- KAgF₂ (Pmma): optPBE-vdW (remark: doubtful: it includes the strain energy of another functional's geometry) ΔE_mix vs. P63/mmc AgF and P63/mmc KF 23.67 meV/atom
- K3Ag5F8 (Amm2): DFT-PBEsol (remark: doubtful: the cell and its end members may not have kept one structure) ΔE_mix vs. P63/mmc AgF and P63/mmc KF 47.24 meV/atom
- K₃AgF₄ (P6₃/mmc): optPBE-vdW (remark: doubtful: it includes the strain energy of another functional's geometry) ΔE_mix vs. P63/mmc AgF and P63/mmc KF 16.27 meV/atom